DFT results

crystal  method  length of the Si-Br bond to the dissociating ligand before dissociation [angstrom]  total Wiberg-Mayer bond index to the leaving ligand  relaxed force constant of the dissociating bond [N/m]  q_Bader(LG), reactant (LG = leaving group) [e]  De to unrelaxed fragments [kJ/mol]
gas-phase reaction SiBr(OMe)3 → Si(OMe)3 + Br  PBE0-D3(BJ)  2.230  0.84  208  -0.73  443